Compound & Case & Method & Remark & Result & observed \\
\hline
bismuth oxychloride (001) (matlockite structure) covered by bismuth(0001) & - & r²SCAN+rVV10 & this method failed a lab check: a work of adhesion's change between two substrates & W_sep 0.29 J/m^2; interfacial work of adhesion (bounded above by 2γ of the metal) 0.29 J/m^2; equilibrium wetting angle θeq 94 deg & - \\
rhombohedral Ti8C5(01-12)/cubic germanium telluride (100) & - & r²SCAN+rVV10 & - & minimum distance across the interface d_min 2.06 Å; interface dipole -0.44 eV & - \\
film of hexagonal Ta2AlC(0001) on tetragonal Si3Ge(112) [diamond structure (110)] & - & r²SCAN+rVV10 with HSE06 band edges & this method failed a lab check: a barrier's change between two metals on one substrate & Schottky barrier Φn 0.32 eV; Schottky barrier Φp 0.51 eV & - \\
Fd-3m LaMg2(110) on Pnma NiGe(101) & - & r²SCAN+rVV10 & - & W_sep 2.54 J/m^2; minimum distance across the interface d_min 2.48 Å; V_CPD -1.30 eV & - \\
Fm-3m NdS(100) on P42/mnm IrO2(110) & - & r²SCAN+rVV10 & - & W_sep 2.97 J/m^2; minimum distance across the interface d_min 2.25 Å; V_CPD -3.76 eV & - \\
gallium nitride (10−10) (wurtzite structure) covered by nickel(111) & - & r²SCAN+rVV10 with HSE06 band edges & - & Schottky barrier Φn 1.55 eV & Ni on GaN: Schottky barrier for electrons 1.01 eV (film, 2.2e+16 carriers per cm³, homoepitaxial, ideality factor 1.01) \\
orthorhombic platinum digermanide (010)/tetragonal zinc phosphide (001) & - & r²SCAN+rVV10 & this method failed a lab check: work of separation & W_sep 1.17 J/m^2 & - \\
tetragonal PrSF(001)/orthorhombic Pb2OClF(010) & - & r²SCAN+rVV10 & - & W_sep 0.57 J/m^2; minimum distance across the interface d_min 2.88 Å; interface dipole 0.18 eV & - \\
cubic strontium fluoride (110) grown on ferroelectric orthorhombic zirconia(110) & - & r²SCAN+rVV10 with HSE06 band edges & - & valence band offset ΔEv (positive if lower in ZrO2) -2.83 eV; conduction band offset ΔEc (positive if lower in ZrO2) 0.74 eV & - \\
β-Al0.25Ga1.75O3/β-In0.25Ga1.75O3 on β-Al0.25Ga1.75O3(001) & - & a dielectric-dependent hybrid with spin–orbit coupling & this method failed a lab check: barrier for holes & valence band offset ΔEv (positive if lower in β-In0.25Ga1.75O3) -0.004 eV & - \\
junction between potassium niobate and strontium titanate, pseudomorphic on KNbO3(001) & - & a dielectric-dependent hybrid with spin–orbit coupling & - & valence band offset ΔEv (positive if lower in SrTiO3) -0.169 eV; calculated band gap Eg of KNbO3 2.889 eV; calculated band gap Eg of SrTiO3 3.355 eV & - \\
tantalum pentoxide/indium antimonide gate stack & - & dielectric-dependent PBE0 & a learned potential made the glass; this method failed its lab check & calculated Eg (insulator) 5.679 eV & - \\
Ag3Sb on AlN(10-10) & - & r²SCAN with HSE06 band edges & this method failed its lab check & Schottky barrier Φn 2.92 eV; Schottky barrier Φp 2.68 eV & - \\
cubic gallium phosphide (100) grown on tetragonal zinc tin phosphide (100), lattice match 3 & - & HSE06 & not checked against measurements & valence band offset ΔEv (positive if lower in ZnSnP2) -0.18 eV; conduction band offset ΔEc (positive if lower in ZnSnP2) 0.32 eV & - \\
L12 ThRh3(100)/tetragonal Ca4Sb2O(001) & - & r²SCAN+rVV10 & - & minimum distance across the interface d_min 2.58 Å; interface dipole 1.78 eV & - \\
trigonal Sb2Te(0001)/tetragonal Ca2ZnN2(001) & - & r²SCAN+rVV10 & - & minimum distance across the interface d_min 3.20 Å; interface dipole 1.99 eV & - \\
NiZn/germanium(110) metal-semiconductor junction & - & r²SCAN with HSE06 band edges & this method failed its lab check & Schottky barrier Φn 0.41 eV; Schottky barrier Φp 0.24 eV & - \\
Ge/Al0.5Ga0.5As0.5625P0.4375 on Ge(110) & - & HSE06 with spin–orbit coupling & this method failed a lab check: barrier for electrons & conduction band offset ΔEc (positive if lower in Ge) 0.184 eV & - \\
lead on top of zirconia & - & r2SCAN & a learned potential made the glass; this method failed a lab check: effective work function on HfO₂ & EWF 4.128 eV & - \\
tetragonal Pt3Ge(101)/chalcopyrite silver indium telluride (001) & - & r²SCAN+rVV10 & - & minimum distance across the interface d_min 2.60 Å; interface dipole 0.04 eV & - \\
tetragonal V3B2(201)/perovskite yttrium scandate (001) & - & r²SCAN+rVV10 & this method failed a lab check: work of separation & W_sep 2.68 J/m^2 & - \\
NiAl(110) on MgO(110) (rock salt structure) & - & r²SCAN+rVV10 with HSE06 band edges & - & Schottky barrier Φn 2.70 eV & - \\
MoTeS/hafnium diselenide bilayer & - & r²SCAN+rVV10 with HSE06 band edges & this method failed a lab check: barrier for holes & valence band offset ΔEv (positive if lower in MoTeS) 0.341 eV & - \\
YB-terminated yttrium diboride (11−21) (aluminium diboride structure) covered by beryllium(0001) & - & r²SCAN+rVV10 & - & W_sep 3.04 J/m^2; interfacial work of adhesion (bounded above by 2γ of the metal) 3.04 J/m^2; equilibrium wetting angle θeq 58 deg; interface distance d_int 1.46 Å & - \\
Pnma Ni2Si(001) on R-3 MnTiO3(10-14) & - & r²SCAN+rVV10 & - & minimum distance across the interface d_min 1.92 Å; interface dipole 0.27 eV & - \\
PbHf0.5Ti0.5O3/LaAl0.5Sc0.5O3 on PbHf0.5Ti0.5O3(001) & - & a dielectric-dependent hybrid with spin–orbit coupling & - & valence band offset ΔEv (positive if lower in LaAl0.5Sc0.5O3) 1.003 eV; calculated band gap Eg of PbHf0.5Ti0.5O3 3.279 eV; calculated band gap Eg of LaAl0.5Sc0.5O3 6.211 eV & - \\
α-Pt2Si(112)/cubic yttrium dititanate (110) & - & r²SCAN+rVV10 & - & minimum distance across the interface d_min 1.72 Å; interface dipole 2.11 eV & - \\
Cu_i at the SiO2/Si(110) interface (graded interface model) & 1.59×10¹⁴ cm⁻² & r2SCAN & another sort of site lies lower; a nearly equal site gives another shift; includes band bending; an idealized interface; this method failed its lab check & upward shift of the SiO2 band edges relative to silicon caused by the dopant -0.31 eV & - \\
Pm-3m YPd3(100) on Pnma SrH2(011) & - & r²SCAN+rVV10 with HSE06 band edges & this method failed a lab check: a barrier's change between two metals on one substrate & Schottky barrier Φn 1.22 eV; Schottky barrier Φp 2.99 eV & - \\
strontium fluoride (111) (fluorite structure) covered by titanium nitride (001) & - & r²SCAN+rVV10 & this method failed a lab check: a work of adhesion's change between two substrates & W_sep 0.48 J/m^2; interfacial work of adhesion (bounded above by 2γ of the metal) 0.48 J/m^2; equilibrium wetting angle θeq 137 deg & - \\
P-6m2 NbN(10-10) on R-3m RbErO2(0001) & - & r²SCAN+rVV10 & - & minimum distance across the interface d_min 3.25 Å; interface dipole 4.11 eV & - \\
cubic titanium cobalt antimonide (110)/tetragonal BST50(100) [perovskite (110)] & - & r²SCAN+rVV10 & - & W_sep 1.98 J/m^2; minimum distance across the interface d_min 1.88 Å; interface dipole 0.75 eV & - \\